crystal & space group & case & functional & ground-state Bader charge of Ga [e] & change in Ga Bader charge relative to the perfect crystal [e] \\
\hline
InGaZnO$_{4}$ (IGZO) & P2/m & Zn$_{\mathrm{Ga}}$–V$_{\mathrm{O}}$, Ga and Zn ordered in rows, charge -1, on the O site with 2 Ga at 1.88 to 2.15 Å and 2 Zn at 1.97 Å, atom: Ga with 5 O at 1.86 to 2.20 Å, 3.3 Å from the defect & r2SCAN & 1.91 & -0.02 \\